Calculated properties

With r2SCAN meta-GGA, we obtain for La2CrCoO6 (R-3) a formation energy of -2.82 eV/atom. Calculations on Ta4As3P5 (P1) with r2SCAN meta-GGA yield a transverse speed of sound in a polycrystal of 3.558 km/s and an elastic Debye temperature of 457.6 K. Calculations on HfZrCGe (P-6m2) with HSE12s yield a volume of 16.1 Å³/atom. Calculations on CaLaRu2Sn2 (P4mm) (+3% biaxial strain in the (001) plane) with r2SCAN meta-GGA yield a lattice constant a of 4.729 Å, a lattice constant c of 6.855 Å, a density of 6.699 g/cm³, a mean distance to the nearest neighbour of 2.852 Å, a shortest distance from Ru to its first shell of neighbours of 2.726 Å and a longest distance from Ru to its first shell of neighbours of 2.727 Å.